Simulation summary

compound; symmetry; functional; cohesive energy correction ΔE_coh from diffusion quantum Monte Carlo [eV/atom]
zinc-blende BeSe; F-43m; diffusion Monte Carlo on cohesion (with LDA's fixed nodes, against r2SCAN+rVV10); -0.29